At the rev-vdW-DF2 level, solid Ni(C12H28NP2Te)2 (C12H28NP2Te has SMILES CC(C)P(N=P([Te-])(C(C)C)C(C)C)C(C)C) (molecular crystal, space group P-1, 1 formula unit per primitive cell) (remark: this method missed its lab check on differences between like compounds) shows a zero-point energy difference (gas − solid) of -5.6 kJ/mol. According to LAK + Boltzmann transport with a constant relaxation time, Sr2Pt2Cd (Immm) (r2SCAN structure, axes a < b < c) (remark: the same calculation in r2SCAN missed its lab check on Hall coefficients for a constant mean free path; a component's sign depends on the scattering that is assumed) has an ordinary low-field Hall coefficient RH for B ∥ a at 295 K (negative for electrons) of 0.251 ×10⁻¹⁰ m³/C, a low-field ordinary Hall constant at 295 K for a field applied along the b direction (positive if hole-like) of -1.35 ×10⁻¹⁰ m³/C, an ordinary Hall coefficient R0 in the low-field limit (T = 295 K, H ∥ c, negative for electrons) of 0.522 ×10⁻¹⁰ m³/C and a direction-averaged ordinary low-field Hall coefficient RH at 295 K (negative for electrons) of -0.193 ×10⁻¹⁰ m³/C.